Calculated properties

vdW-DF-C09 predicts that Ba2V2O7 (C2/m) has a formation energy from the elements of -3.11 eV atom⁻¹.
PET-MAD-S 1.6 (machine-learned potential) predicts that MgAuP (P4/nmm) has a formation energy from the elements of -0.31 eV atom⁻¹.
r2SCAN+D3(BJ) predicts that Mo3SSe4Te (Cm) has a formation energy from the elements of -0.71 eV atom⁻¹.
PBEsol predicts that CsSiS3 (P-1) has a formation energy from the elements of -0.94 eV atom⁻¹.
HSE06 predicts that Pb2Hg2Se3Te (P3m1) has a formation energy from the elements of -0.32 eV atom⁻¹.
PET-MAD-S 1.6 (machine-learned potential) predicts that Cd2HgS3 (P63mc) has a formation energy from the elements of -0.63 eV atom⁻¹.
LDA predicts that Hf2IrAl3 (R-3m) has a formation energy from the elements of -0.71 eV atom⁻¹.
r2SCAN+rVV10 predicts that Ti5VC6 (P-3m1) has a formation energy from the elements of -0.99 eV atom⁻¹.
r2SCAN-L predicts that LiCu2BiS4 (I-42m) (remark: doubtful: it includes the strain energy of another functional's geometry) has a formation energy from the elements of -0.48 eV atom⁻¹.
PBEsol gives ScTaO4 (I41md) a formation energy from the elements of -3.24 eV atom⁻¹.
r2SCAN gives Ga5AsSb4 (Cm) a formation energy from the elements of -0.26 eV atom⁻¹.
HSE06 predicts that CuAl7 (C2/m) (remark: doubtful: it includes the strain energy of another functional's geometry) has a formation energy from the elements of -0.02 eV atom⁻¹.
PBEsol gives In2PbI4 (C2/m) a formation energy from the elements of -0.64 eV atom⁻¹.
HSE06 gives Ga2Al3PBi4 (R3m) a formation energy from the elements of -0.09 eV atom⁻¹.
PBEsol gives Sc8Zr2LiZn (I4/mmm) a formation energy from the elements of -0.02 eV atom⁻¹.
r2SCAN gives YCr2Ga2C (P4/mmm) a formation energy from the elements of -0.40 eV atom⁻¹.
PBEsol gives Ti5WZn2 (I4/mmm) a formation energy from the elements of -0.11 eV atom⁻¹.
PBEsol predicts that CsSnI3 (I4/mcm) has a formation energy from the elements of -1.14 eV atom⁻¹.
SCAN gives CoCu2In (P4/mmm) (remark: doubtful: the run may have ended in a false, metastable or unconverged electronic or spin state) a formation energy from the elements of 0.17 eV atom⁻¹.
mBEEF predicts that ScZrRh2 (Fm-3m) has a formation energy from the elements of -1.00 eV atom⁻¹.
r2SCAN predicts that YAgZn (P-6m2) has a formation energy from the elements of -0.36 eV atom⁻¹.
HSE06 gives ordered Sn0.5Si0.5C (Cm) a formation energy from the elements of 0.66 eV atom⁻¹.
MS-B86bl gives InSnP (F-43m) a formation energy from the elements of 0.41 eV atom⁻¹.
HSE06 predicts that ScCu4Ga (Cmmm) (remark: doubtful: it includes the strain energy of another functional's geometry) has a formation energy from the elements of -0.25 eV atom⁻¹.